Relaxed structures from a DFT study of interstitial W in Bi3SbTe6 (R-3m)

They can include metastable forms and reference structures, such as a clean host or a free molecule. Learned potentials proposed many of the starting structures, and made any amorphous part.

A periodic cell (Bi18Sb6Te36W, charge +4, atomic moments summing to 1.8 μB), relaxed in r2SCAN+rVV10:
61
Lattice="-4.3691 -2.5225 -10.4233 8.7383 5.045 -10.4233 0 -15.1351 0" pbc="T T T"
Bi 4.476 -0.062 -18.829
Sb 4.318 -7.523 -18.734
Te 2.031 1.17 -17.178
Te 2.215 -6.274 -17.083
Te 4.399 -2.528 -17.059
Te 4.322 -10.019 -17.049
Te 4.425 2.552 -14.288
Te 2.245 -8.802 -14.211
Te 6.516 -8.752 -14.22
Te -0.011 -5.076 -14.229
Te 4.326 -5.059 -14.195
Te 6.611 -1.217 -14.205
Te 0.017 -12.84 -14.091
Te 2 -1.136 -14.077
Bi -2.262 -11.376 -12.457
Bi 2.33 -11.32 -12.468
Bi 6.62 -11.31 -12.541
Bi 0.031 -7.633 -12.477
Sb 4.357 -7.501 -12.536
Bi -2.176 -3.898 -12.458
Bi 2.118 -3.838 -12.451
Bi 6.519 -3.721 -12.479
Bi 4.484 0.115 -12.448
Sb -0.023 -15.133 -12.111
Te 4.383 -10.063 -10.518
Te 6.594 1.264 -10.52
Te 2.176 -13.875 -10.409
Te 0.022 -10.133 -10.432
Te -2.177 -6.311 -10.425
Te 2.184 -6.309 -10.422
Te 6.549 -6.3 -10.426
Te -4.362 -2.517 -10.427
Te 4.341 -2.482 -10.428
Te -2.215 -13.865 -10.323
Te -0.016 -2.556 -10.324
Sb 4.391 -12.581 -8.699
Bi -0.098 -12.72 -8.368
Bi -2.15 -8.885 -8.383
Bi 2.244 -8.755 -8.426
Bi 6.551 -8.706 -8.413
Bi 4.332 -4.989 -8.374
Bi 2.034 -1.303 -8.389
Bi 6.647 -1.242 -8.428
Bi -2.244 -16.427 -8.303
Sb 0.011 -5.108 -8.315
Te 4.357 0.194 -6.752
Te 2.357 -11.456 -6.739
Te 0.041 -7.555 -6.662
Te -2.248 -11.382 -6.635
Te 4.377 -7.54 -6.635
Te -2.144 -3.857 -6.627
Te 2.122 -3.82 -6.637
Te -0.049 -0.033 -6.552
W 4.371 2.489 -5.236
Te -0.034 -10.085 -3.802
Te 2.154 -6.338 -3.778
Te 0.045 -2.592 -3.802
Te 2.354 1.355 -3.659
Sb 0.055 -5.082 -2.103
Bi -0.101 -12.546 -2.018
Te 0.004 -7.572 -0.007

A periodic cell (Bi18Sb6Te36W, charge +2, atomic moments summing to 1.7 μB), relaxed in r2SCAN+rVV10:
61
Lattice="-4.3691 -2.5225 -10.4233 8.7383 5.045 -10.4233 0 -15.1351 0" pbc="T T T"
Sb 4.339 -7.547 -18.793
Bi 4.421 -0.047 -18.827
Te 4.345 -10.013 -17.083
Te 2.23 -6.297 -17.126
Te 4.38 -2.521 -17.065
Te 2.243 -13.838 -16.993
Te 0.021 -12.817 -14.164
Te 2.259 -8.816 -14.183
Te 6.522 -8.761 -14.204
Te -0.01 -5.108 -14.226
Te 4.334 -5.078 -14.205
Te 6.603 -1.202 -14.183
Te 2.016 -1.142 -14.161
Te 4.454 2.572 -14.243
Bi -2.247 -11.361 -12.509
Bi 2.32 -11.328 -12.451
Bi 0.009 -7.64 -12.477
Bi -2.15 -3.832 -12.487
Bi 2.147 -3.834 -12.51
Bi 6.493 -3.737 -12.475
Bi 4.457 0.106 -12.451
Bi 6.638 3.833 -12.491
Sb 4.379 -7.568 -12.445
Sb 0.059 0.035 -12.196
Te 4.384 -10.067 -10.5
Te 2.188 -6.306 -10.452
Te 6.58 1.263 -10.499
Te -2.198 -13.863 -10.367
Te 0.011 -10.135 -10.432
Te -2.19 -6.294 -10.443
Te 6.563 -6.316 -10.442
Te -4.345 -2.508 -10.435
Te 0.005 -2.538 -10.367
Te 4.336 -2.49 -10.43
Te 2.162 1.248 -10.41
Bi -0.078 -12.693 -8.385
Bi -2.173 -8.859 -8.408
Bi 2.231 -8.784 -8.438
Bi 6.539 -8.759 -8.399
Sb 0.001 -5.082 -8.378
Bi 4.348 -5.02 -8.408
Bi -2.208 -1.277 -8.354
Bi 2.078 -1.29 -8.385
Bi 6.617 -1.242 -8.439
Sb 4.3 2.484 -8.192
Te -2.261 -11.377 -6.668
Te 0.03 -7.529 -6.704
Te -2.131 -3.848 -6.665
Te 2.119 -3.841 -6.673
Te 4.372 -7.559 -6.64
Te -0.031 -0.021 -6.577
Te 2.112 -11.307 -6.547
Te 4.371 -0.084 -6.548
W 4.361 2.518 -5.449
Te -0.065 -10.064 -3.8
Te 2.138 -6.323 -3.78
Te 0.041 -2.583 -3.782
Te 2.299 1.325 -3.804
Bi -0.024 -12.558 -2.064
Sb 0.004 -5.034 -2.021
Te 0.002 -7.565 -0.029

A periodic cell (Bi18Sb6Te36W, charge +2, atomic moments summing to 3.2 μB), relaxed in r2SCAN+rVV10 with forces of up to 0.14 eV/Å left:
61
Lattice="-4.3691 -2.5225 -10.4233 8.7383 5.045 -10.4233 0 -15.1351 0" pbc="T T T"
Bi 4.426 -0.076 -18.857
Sb 4.347 -7.562 -18.771
Te 2.134 -13.9 -17.11
Te 4.345 -10.02 -17.078
Te 2.241 -6.301 -17.105
Te 4.396 -2.532 -17.061
Te 4.417 2.551 -14.258
Te 0.006 -12.777 -14.161
Te 2.255 -8.819 -14.195
Te 6.512 -8.772 -14.19
Te 0.004 -5.088 -14.227
Te 4.338 -5.093 -14.174
Te 2.041 -1.169 -14.159
Te 6.596 -1.207 -14.192
Bi -2.245 -11.344 -12.453
Bi 2.274 -11.348 -12.469
Bi 0.032 -7.625 -12.49
Sb 4.374 -7.561 -12.461
Bi 2.16 -3.84 -12.454
Bi 6.522 -3.73 -12.49
Bi 4.415 0.077 -12.47
Bi 6.604 3.814 -12.492
Bi -2.147 -3.869 -12.449
Sb 0.018 -15.122 -12.223
Te 4.374 -10.079 -10.458
Te 6.564 1.26 -10.46
Te -2.203 -13.867 -10.374
Te 0.022 -10.125 -10.43
Te -2.176 -6.308 -10.432
Te 2.19 -6.3 -10.438
Te 6.555 -6.3 -10.434
Te -0.002 -2.541 -10.373
Te 4.351 -2.485 -10.43
Te 2.187 1.261 -10.397
Sb 4.342 2.507 -8.476
Bi -0.067 -12.691 -8.391
Bi -2.164 -8.877 -8.373
Bi 2.218 -8.755 -8.443
Bi 6.516 -8.738 -8.429
Bi 4.339 -5.003 -8.373
Bi 2.085 -1.281 -8.389
Bi 6.634 -1.269 -8.444
Sb -0.004 -5.069 -8.347
Bi -2.216 -1.28 -8.344
Te 2.229 -11.372 -6.654
Te 0.032 -7.526 -6.681
Te -2.139 -3.843 -6.659
Te 4.372 0.052 -6.652
Te -2.24 -11.388 -6.647
Te 4.372 -7.538 -6.633
Te 2.127 -3.815 -6.646
Te -0.028 -0.018 -6.58
W 4.361 -12.614 -5.341
Te -0.031 -10.066 -3.805
Te 0.026 -2.586 -3.768
Te 2.328 -13.79 -3.71
Te 2.125 -6.308 -3.75
Bi -0.056 -12.538 -2.026
Sb 0.007 -5.043 -2.037
Te 0.009 -7.568 -0.014
Te 0.012 0.008 -0.013

A periodic cell (Bi18Sb6Te36W), relaxed in r2SCAN+rVV10:
61
Lattice="-4.3691 -2.5225 -10.4233 8.7383 5.045 -10.4233 0 -15.1351 0" pbc="T T T"
Sb 4.345 -7.566 -18.804
Bi 4.363 -0.011 -18.791
Te 4.338 -10.025 -17.083
Te 2.198 -6.304 -17.095
Te 4.366 -2.51 -17.042
Te 2.242 1.295 -16.923
Te 0.042 -12.887 -14.208
Te 2.262 -8.806 -14.179
Te 6.525 -8.751 -14.204
Te -0.015 -5.11 -14.236
Te 4.331 -5.053 -14.231
Te 6.609 -1.205 -14.18
Te 1.966 -1.089 -14.208
Te 4.447 2.568 -14.229
Bi -2.222 -11.379 -12.532
Bi -0.005 -7.617 -12.477
Bi -2.137 -3.794 -12.493
Bi 2.143 -3.802 -12.531
Bi 6.506 -3.762 -12.477
Bi 6.631 3.829 -12.494
Bi 2.302 -11.327 -12.444
Sb 4.388 -7.549 -12.441
Bi 4.446 0.09 -12.445
Sb 0.063 0.036 -12.227
Te 4.381 -10.05 -10.525
Te -2.185 -6.29 -10.455
Te 2.194 -6.28 -10.47
Te 6.569 -6.315 -10.456
Te 6.595 1.25 -10.528
Te 0.012 -10.144 -10.428
Te -4.344 -2.507 -10.431
Te 4.33 -2.484 -10.427
Te 2.161 1.248 -10.389
Te -2.23 -13.853 -10.33
Te -0.003 -2.574 -10.333
Bi -0.053 -12.661 -8.381
Bi -2.189 -8.847 -8.393
Bi 2.215 -8.78 -8.414
Bi 6.541 -8.828 -8.366
Sb -0.01 -5.069 -8.386
Bi 4.351 -5.04 -8.393
Bi -2.186 -1.265 -8.36
Bi 2.114 -1.284 -8.383
Bi 6.612 -1.259 -8.415
Sb 4.303 2.482 -8.17
Te -2.28 -11.37 -6.665
Te 0.008 -7.553 -6.673
Te 2.117 -3.86 -6.666
Te -2.142 -3.847 -6.664
Te 2.108 -11.295 -6.561
Te 4.377 -7.575 -6.618
Te 4.378 -0.093 -6.564
Te -0.009 -0.007 -6.578
W 4.335 2.503 -5.491
Te -0.069 -10.069 -3.812
Te 2.159 -6.333 -3.804
Te 0.056 -2.582 -3.783
Te 2.331 1.343 -3.844
Bi 0.015 -12.568 -2.07
Sb 0.023 -5.035 -2.02
Te 0.027 -7.572 -0.047

A periodic cell (Bi18Sb6Te36W, atomic moments summing to 1.6 μB), relaxed in r2SCAN+rVV10 with forces of up to 0.10 eV/Å left:
61
Lattice="-4.3691 -2.5225 -10.4233 8.7383 5.045 -10.4233 0 -15.1351 0" pbc="T T T"
Sb 4.354 -7.578 -18.798
Bi 4.366 -0.051 -18.829
Te 4.342 -10.018 -17.086
Te 2.232 -6.3 -17.115
Te 4.386 -2.525 -17.058
Te 2.209 -13.856 -16.999
Te -0.003 -12.814 -14.229
Te 2.256 -8.809 -14.185
Te 6.529 -8.766 -14.188
Te -0.001 -5.108 -14.217
Te 4.337 -5.072 -14.201
Te 2.004 -1.163 -14.224
Te 6.605 -1.208 -14.185
Te 4.434 2.561 -14.236
Bi -2.242 -11.343 -12.474
Bi 2.258 -11.346 -12.479
Bi 0.004 -7.626 -12.482
Bi -2.137 -3.805 -12.481
Bi 2.167 -3.84 -12.475
Bi 6.503 -3.75 -12.48
Bi 4.408 0.063 -12.477
Bi 6.611 3.817 -12.472
Sb 4.389 -7.586 -12.424
Sb 0.075 -15.089 -12.265
Te 4.381 -10.06 -10.491
Te 2.2 -6.293 -10.457
Te 6.585 1.257 -10.491
Te -2.196 -13.866 -10.356
Te 2.154 -13.889 -10.433
Te 0.024 -10.141 -10.422
Te -2.177 -6.291 -10.444
Te 6.572 -6.307 -10.445
Te -4.344 -2.507 -10.435
Te 0.003 -2.535 -10.356
Te 4.339 -2.474 -10.422
Bi -0.05 -12.661 -8.386
Bi -2.173 -8.851 -8.394
Bi 2.216 -8.779 -8.435
Bi 6.508 -8.804 -8.404
Sb -0.018 -5.055 -8.377
Bi 4.356 -5.025 -8.395
Bi -2.196 -1.268 -8.353
Bi 2.119 -1.281 -8.387
Bi 6.613 -1.261 -8.437
Sb 4.295 2.479 -8.183
Te -2.254 -11.366 -6.662
Te 0.03 -7.53 -6.691
Te -2.138 -3.845 -6.666
Te 2.137 -3.839 -6.664
Te 4.378 -7.549 -6.632
Te -0.012 -0.009 -6.586
Te 2.12 -11.289 -6.546
Te 4.39 -0.085 -6.549
W 4.344 2.509 -5.448
Te -0.061 -10.056 -3.791
Te 2.147 -6.327 -3.776
Te 0.042 -2.574 -3.766
Te 2.307 1.329 -3.833
Bi 0.006 -12.561 -2.059
Sb -0.007 -5.018 -2.001
Te 0.021 -7.562 -0.034

A periodic cell (Bi18Sb6Te36W, charge -2), relaxed in r2SCAN+rVV10:
61
Lattice="-4.3691 -2.5225 -10.4233 8.7383 5.045 -10.4233 0 -15.1351 0" pbc="T T T"
Sb 4.357 -7.589 -18.864
Bi 4.299 -0.065 -18.784
Te 2.149 -13.876 -17.08
Te 4.348 -9.998 -17.12
Te 2.233 -6.371 -16.996
Te 4.412 -2.516 -16.938
Te 4.424 -12.559 -14.388
Te 0.092 -12.735 -14.261
Te 0.023 -5.081 -14.257
Te 4.391 -4.945 -14.285
Te 2.121 -1.246 -14.311
Te 6.689 -1.206 -14.317
Te 2.238 -8.817 -14.173
Te 6.501 -8.773 -14.18
Bi 4.435 0.038 -12.667
Sb 0.004 -0.027 -12.555
Bi -2.175 -11.354 -12.505
Bi 2.24 -11.401 -12.521
Bi -2.172 -3.799 -12.477
Bi 2.197 -3.771 -12.546
Bi 6.56 -3.732 -12.531
Bi 6.55 3.773 -12.534
Bi 0.032 -7.567 -12.413
Sb 4.379 -7.588 -12.449
Te -4.216 -10.134 -10.591
Te 4.396 -9.918 -10.602
Te -0.089 -2.581 -10.535
Te 6.46 1.193 -10.469
Te -2.158 -13.87 -10.416
Te 0.047 -10.156 -10.418
Te -2.198 -6.322 -10.414
Te 2.204 -6.292 -10.408
Te 6.525 -6.23 -10.423
Te 4.391 -2.365 -10.392
Te 2.318 1.199 -10.424
Te 8.711 5.03 -10.426
W 4.388 0.063 -8.707
Bi -2.212 -16.407 -8.408
Sb 4.295 -12.401 -8.439
Bi -2.203 -8.853 -8.385
Bi 2.176 -8.845 -8.407
Bi 6.523 -8.811 -8.407
Sb -0.04 -5.094 -8.439
Bi 6.75 -1.402 -8.382
Bi 0.019 -12.653 -8.305
Bi 4.352 -5.017 -8.293
Bi 1.978 -1.363 -8.333
Te -2.25 -11.407 -6.667
Te 0.019 -7.557 -6.69
Te -2.167 -3.838 -6.725
Te 2.201 -11.383 -6.565
Te 4.344 -7.576 -6.604
Te 2.097 -3.873 -6.575
Te -0.09 -15.142 -6.497
Te 4.322 -0.004 -6.161
Te 2.191 -13.818 -3.768
Te -0.006 -10.088 -3.825
Te 2.174 -6.281 -3.786
Te -0.023 -2.601 -3.849
Sb 0.031 -5.061 -2.112
Bi -0.015 -12.578 -1.979

A periodic cell (Bi18Sb6Te36W, charge -2, atomic moments summing to 1.4 μB), relaxed in r2SCAN+rVV10:
61
Lattice="-4.3691 -2.5225 -10.4233 8.7383 5.045 -10.4233 0 -15.1351 0" pbc="T T T"
Sb 4.36 -7.588 -18.861
Bi 4.286 -0.06 -18.808
Te 2.158 -13.872 -17.074
Te 4.363 -10.004 -17.129
Te 2.235 -6.379 -16.987
Te 4.419 -2.498 -16.977
Te 4.403 -12.566 -14.36
Te 4.385 -4.971 -14.252
Te 2.123 -1.244 -14.332
Te 6.664 -1.228 -14.288
Te 0.083 -12.724 -14.24
Te 2.233 -8.82 -14.158
Te 6.501 -8.778 -14.166
Te 0.028 -5.109 -14.237
Bi 4.409 0.029 -12.66
Bi 2.197 -3.757 -12.551
Sb 0.01 -0.028 -12.559
Bi -2.19 -11.351 -12.498
Bi 2.235 -11.405 -12.501
Bi -2.162 -3.79 -12.496
Bi 6.553 -3.742 -12.51
Bi 6.561 3.758 -12.544
Bi 0.036 -7.563 -12.392
Sb 4.382 -7.604 -12.441
Te -4.234 -10.124 -10.578
Te 4.4 -9.94 -10.59
Te -0.119 -2.597 -10.573
Te -2.156 -13.874 -10.413
Te 0.043 -10.155 -10.422
Te -2.198 -6.311 -10.43
Te 2.205 -6.273 -10.412
Te 6.532 -6.24 -10.427
Te 4.382 -2.378 -10.407
Te 2.293 1.199 -10.43
Te 6.485 1.209 -10.419
Te 8.718 5.03 -10.435
W 4.353 0.042 -8.719
Sb 4.317 -12.425 -8.414
Bi -2.197 -8.835 -8.408
Bi 2.181 -8.837 -8.412
Bi 6.534 -8.818 -8.412
Sb -0.029 -5.069 -8.429
Bi 1.965 -1.354 -8.368
Bi 6.74 -1.389 -8.362
Bi -2.192 -1.277 -8.396
Bi 0.024 -12.644 -8.309
Bi 4.363 -5.01 -8.298
Te -2.248 -11.392 -6.69
Te 0.021 -7.539 -6.708
Te -2.157 -3.834 -6.717
Te 2.197 -11.358 -6.577
Te 4.351 -7.572 -6.625
Te 2.126 -3.862 -6.601
Te -0.073 -15.109 -6.517
Te 4.348 -0.04 -6.144
Te -0.041 -2.614 -3.871
Te 2.192 -13.814 -3.772
Te -0.016 -10.095 -3.809
Te 2.172 -6.282 -3.764
Sb 0.022 -5.053 -2.124
Bi -0.003 -12.581 -1.974

A periodic cell (Bi18Sb6Te36W, charge -4), relaxed in r2SCAN+rVV10:
61
Lattice="-4.3691 -2.5225 -10.4233 8.7383 5.045 -10.4233 0 -15.1351 0" pbc="T T T"
Sb 4.407 -7.577 -18.789
Bi 4.32 0.044 -18.822
Te 2.085 -13.897 -17.192
Te 4.479 -10.027 -17.188
Te 2.19 -6.307 -17.143
Te 4.352 -2.541 -17.088
Te 2.236 -8.713 -14.295
Te -0.021 -5.114 -14.254
Te 4.395 -5.064 -14.315
Te 6.718 -1.278 -14.335
Te 4.469 2.567 -14.318
Te 0.068 -12.605 -14.202
Te 6.409 -8.765 -14.164
Te 2.207 -1.224 -14.229
Bi 2.304 -11.272 -12.572
Bi 4.529 0.026 -12.598
Bi -2.215 -11.312 -12.506
Bi -0.006 -7.683 -12.467
Bi 2.202 -3.847 -12.542
Bi 6.424 -3.718 -12.457
Sb 0.091 0.035 -12.51
Sb 4.32 -7.534 -12.426
Bi -2.143 -3.967 -12.368
Bi 6.625 3.816 -12.443
Te 2.334 1.274 -10.788
Te -2.242 -13.842 -10.596
Te 4.429 -9.957 -10.555
Te -0.003 -2.622 -10.63
Te 0.036 -10.169 -10.494
Te 6.59 1.269 -10.484
Te -2.193 -6.409 -10.421
Te 2.168 -6.383 -10.4
Te 6.472 -6.235 -10.444
Te -4.305 -2.496 -10.416
Te 8.679 -2.519 -10.398
Te 4.287 -2.436 -10.444
Bi 0.332 -13.074 -8.405
Sb 3.696 -12.678 -8.386
Bi 2.21 -9.137 -8.355
Bi -2.204 -8.939 -8.357
Bi 6.59 -8.86 -8.391
Sb 0.008 -5.046 -8.388
Bi 4.248 -5.032 -8.367
Bi 6.43 -1.214 -8.408
Bi -1.522 -0.923 -8.353
Bi 1.796 -0.83 -8.321
Te -2.067 -3.699 -6.797
Te -2.175 -11.488 -6.72
Te 0.041 -7.585 -6.734
Te 4.332 -7.604 -6.671
Te 2.055 -3.754 -6.704
W 2.179 -13.858 -6.307
Te 4.473 0.018 -6.155
Te 2.162 -11.244 -5.943
Te -0.084 -15.148 -5.752
Te 2.154 -6.275 -3.858
Te -0.108 -10.054 -3.778
Te -0.027 -2.693 -3.746
Te 2.223 1.254 -3.557
Sb -0.021 -5.091 -2.007
Bi -0.112 -12.508 -1.919

A periodic cell (Bi18Sb6Te36W, charge -4, atomic moments summing to 1.4 μB), relaxed in r2SCAN+rVV10 with forces of up to 0.11 eV/Å left:
61
Lattice="-4.3691 -2.5225 -10.4233 8.7383 5.045 -10.4233 0 -15.1351 0" pbc="T T T"
Sb 4.412 -7.624 -18.77
Bi 4.358 0.035 -18.817
Te 4.428 -10.066 -17.164
Te 2.086 1.203 -17.165
Te 2.232 -6.34 -17.14
Te 4.358 -2.556 -17.102
Te 4.41 -12.563 -14.315
Te 2.204 -8.729 -14.261
Te -0.013 -5.16 -14.256
Te 4.41 -5.083 -14.331
Te 6.643 -1.263 -14.252
Te 0.052 -12.606 -14.222
Te 6.351 -8.776 -14.152
Te 2.23 -1.221 -14.239
Bi 2.201 -3.805 -12.583
Bi -2.218 -11.361 -12.535
Bi 2.27 -11.275 -12.548
Bi 6.444 -3.752 -12.476
Sb 0.109 0.058 -12.491
Bi 4.472 0.068 -12.543
Bi 6.597 -11.31 -12.415
Bi -0.034 -7.689 -12.439
Sb 4.294 -7.552 -12.439
Bi -2.142 -3.923 -12.427
Te -2.236 -13.872 -10.664
Te 2.246 -13.804 -10.685
Te -0.011 -2.617 -10.686
Te 4.362 -9.967 -10.507
Te 6.492 -6.278 -10.453
Te 4.315 -2.484 -10.486
Te 0.009 -10.188 -10.447
Te -2.211 -6.373 -10.443
Te 2.106 -6.305 -10.356
Te 8.697 -2.56 -10.395
Te -4.325 -2.5 -10.45
Te 6.55 1.26 -10.419
Bi 2.119 -8.809 -8.495
Bi -2.213 -8.945 -8.372
Bi 6.583 -8.843 -8.393
Bi 4.257 -4.998 -8.353
Bi 6.486 -1.26 -8.425
Bi 0.197 -13.18 -8.291
Sb 3.991 -12.663 -8.292
Sb -0.04 -5.003 -8.341
Bi -1.368 -0.861 -8.29
Bi 1.855 -0.883 -8.344
Te -2.181 -11.488 -6.691
Te 4.321 -7.566 -6.683
Te -0.022 -7.526 -6.698
Te -2.142 -3.743 -6.729
Te 2.053 -3.723 -6.688
W 2.303 1.185 -6.384
Te 2.373 -11.231 -6.314
Te 4.568 -0.109 -6.126
Te -0.07 -15.142 -5.67
Te -0.058 -10.075 -3.851
Te 2.118 -6.245 -3.822
Te -0.079 -2.695 -3.734
Te 2.262 -13.825 -3.643
Bi -0.108 -12.51 -1.981
Sb -0.045 -5.097 -1.985

A periodic cell (Bi18Sb6Te36W, charge +6), relaxed in r2SCAN+rVV10 with forces of up to 0.16 eV/Å left:
61
Lattice="-4.3691 -2.5225 -10.4233 8.7383 5.045 -10.4233 0 -15.1351 0" pbc="T T T"
Te 4.377 -5.083 -20.802
Sb 4.385 -7.337 -19.003
Bi 4.335 -0.176 -19.024
Te 2.277 -6.327 -17.077
Te 4.386 -10.119 -16.992
Te 4.331 -2.503 -17.018
Te 2.21 1.276 -16.894
W 4.383 2.53 -16.411
Te -0.013 -5.033 -14.297
Te -0.009 -12.676 -14.204
Te 2.218 -8.811 -14.185
Te 6.514 -8.817 -14.181
Te 4.375 -5.124 -14.229
Te 2.126 -1.236 -14.203
Te 6.586 -1.237 -14.187
Te 4.396 -12.595 -13.906
Sb 4.436 -7.603 -12.559
Bi -0.008 -7.543 -12.552
Bi 6.57 -3.8 -12.554
Sb -0.037 -0.021 -12.594
Bi -2.249 -11.294 -12.541
Bi 2.201 -3.867 -12.54
Bi -2.097 -3.794 -12.474
Bi 1.942 -11.242 -12.356
Bi 4.343 -0.264 -12.355
Bi 6.762 3.904 -12.294
Te 0.035 -2.524 -10.45
Te -2.169 -13.842 -10.448
Te -0.078 -10.051 -10.428
Te 4.334 -10.086 -10.445
Te -2.193 -6.34 -10.42
Te 2.157 -6.283 -10.381
Te 6.52 -6.295 -10.421
Te 4.366 -2.609 -10.429
Te -4.325 -2.497 -10.382
Te 6.539 1.23 -10.446
Te 2.222 1.281 -10.355
Bi -1.966 -16.268 -8.568
Bi 6.383 -8.767 -8.6
Sb 0.209 -5.145 -8.587
Sb 4.168 2.406 -8.583
Bi -0.029 -12.57 -8.324
Bi 2.161 -8.872 -8.303
Bi -2.208 -8.767 -8.26
Bi 4.409 -5.098 -8.256
Bi 2.206 -1.308 -8.324
Bi 6.502 -1.258 -8.301
Te -2.272 -11.384 -6.668
Te 2.239 -11.417 -6.658
Te 0.028 -7.475 -6.658
Te 2.106 -3.844 -6.669
Te 4.334 0.082 -6.655
Te 0.017 -15.124 -6.616
Te 4.364 -7.614 -6.59
Te -2.199 -3.751 -6.571
Te 0.001 -10.105 -3.876
Te 2.117 -6.258 -3.809
Te -0.01 -2.564 -3.759
Te 2.234 1.288 -3.782
Bi 0.035 -12.532 -2.052
Sb 0.004 -4.969 -2.135

A periodic cell (Bi18Sb6Te36W, charge -3, atomic moments summing to 0.7 μB), relaxed in r2SCAN+rVV10:
61
Lattice="-4.3691 -2.5225 -10.4233 8.7383 5.045 -10.4233 0 -15.1351 0" pbc="T T T"
Sb 4.429 -7.592 -18.81
Bi 4.208 -0.019 -18.809
Te 4.317 -10.028 -17.115
Te 2.247 -6.266 -17.084
Te 4.438 -2.522 -17.042
Te 2.092 1.208 -16.919
Te -0.032 -12.808 -14.381
Te 1.997 -1.188 -14.379
Te 4.503 2.601 -14.333
Te 2.281 -8.709 -14.221
Te 6.539 -8.732 -14.178
Te 4.371 -5.019 -14.189
Te 6.707 -1.238 -14.222
Te 0.023 -5.154 -14.14
Bi 2.282 -11.349 -12.607
Bi 4.421 0.083 -12.607
Sb -0.009 -15.138 -12.516
Bi -2.181 -11.353 -12.452
Bi 2.184 -3.779 -12.453
Bi 6.619 3.82 -12.489
Bi 0.014 -7.641 -12.397
Sb 4.416 -7.571 -12.411
Bi -2.098 -3.765 -12.434
Bi 6.498 -3.735 -12.396
Te 2.056 1.187 -10.912
Te 4.355 -10.107 -10.54
Te 6.533 1.253 -10.542
Te 0.099 -10.215 -10.376
Te -4.297 -10.065 -10.441
Te -2.174 -6.275 -10.435
Te 2.241 -6.255 -10.441
Te 6.587 -6.314 -10.433
Te -4.354 -2.516 -10.421
Te 4.31 -2.378 -10.376
Te -2.143 -13.849 -10.331
Te 0.041 -2.498 -10.327
Bi -2.2 -16.402 -8.366
Bi 6.459 -8.962 -8.386
Bi -2.107 -8.865 -8.37
Bi 2.25 -8.735 -8.417
Sb 0.009 -4.983 -8.385
Bi 4.374 -4.961 -8.367
Bi 6.667 -1.252 -8.417
Bi 0.276 -12.72 -8.248
Bi 2.231 -0.966 -8.249
Sb 3.537 -13.091 -8.12
Te -2.215 -11.393 -6.675
Te 0.068 -7.535 -6.661
Te -2.155 -3.855 -6.695
Te 2.131 -3.785 -6.673
Te 4.407 -7.514 -6.618
Te -0.085 -0.049 -6.444
Te 2.083 -11.086 -6.322
Te 4.549 -0.216 -6.323
W 4.174 -12.723 -5.516
Te 2.123 1.225 -4.03
Te 2.207 -6.319 -3.768
Te 0.076 -2.582 -3.759
Te -0.083 -10.013 -3.718
Bi 0.06 -12.546 -2.01
Sb 0.019 -5 -1.992

A periodic cell (Bi18Sb6Te36W, charge -3, atomic moments summing to 2.3 μB), relaxed in r2SCAN+rVV10:
61
Lattice="-4.3691 -2.5225 -10.4233 8.7383 5.045 -10.4233 0 -15.1351 0" pbc="T T T"
Sb 4.438 -7.58 -18.811
Bi 4.243 -0.038 -18.806
Te 4.333 -10.009 -17.103
Te 2.276 -6.27 -17.119
Te 4.447 -2.526 -17.036
Te 2.093 1.207 -16.988
Te -0.047 -12.8 -14.367
Te 1.998 -1.207 -14.363
Te 4.474 2.583 -14.351
Te 2.272 -8.698 -14.23
Te 6.524 -8.736 -14.169
Te 4.362 -5.041 -14.155
Te 6.712 -1.246 -14.228
Te 0.016 -5.137 -14.121
Bi 2.275 -11.337 -12.612
Bi 4.427 0.073 -12.611
Sb 0.007 -15.129 -12.494
Bi 6.597 3.81 -12.496
Bi -2.181 -11.347 -12.426
Bi 0.022 -7.642 -12.4
Sb 4.408 -7.592 -12.396
Bi -2.131 -3.769 -12.429
Bi 2.187 -3.785 -12.425
Bi 6.499 -3.726 -12.4
Te 2.076 1.2 -10.925
Te 4.361 -10.11 -10.51
Te 6.53 1.265 -10.511
Te -2.127 -13.873 -10.359
Te 0.111 -10.21 -10.366
Te -4.31 -10.074 -10.428
Te -2.178 -6.285 -10.424
Te 2.227 -6.265 -10.424
Te 6.576 -6.31 -10.424
Te -4.368 -2.523 -10.419
Te 0.025 -2.473 -10.359
Te 4.317 -2.369 -10.366
Bi 6.46 -8.921 -8.382
Bi -2.1 -8.84 -8.382
Bi 2.262 -8.758 -8.423
Sb 0.022 -4.982 -8.388
Bi 4.401 -4.967 -8.381
Bi 6.652 -1.234 -8.426
Bi 0.28 -12.745 -8.267
Bi -2.209 -1.275 -8.342
Bi 2.21 -0.952 -8.269
Sb 3.551 2.05 -8.152
Te -2.193 -11.393 -6.702
Te 0.08 -7.509 -6.696
Te -2.135 -3.857 -6.681
Te 2.142 -3.772 -6.701
Te 4.41 -7.501 -6.611
Te -0.094 -0.054 -6.425
Te 2.07 -11.088 -6.33
Te 4.541 -0.23 -6.331
W 4.18 2.413 -5.538
Te 2.142 1.237 -4.053
Te -0.072 -10.028 -3.698
Te 2.188 -6.314 -3.735
Te 0.063 -2.592 -3.747
Bi 0.04 -12.572 -2.006
Sb 0 -4.996 -1.975
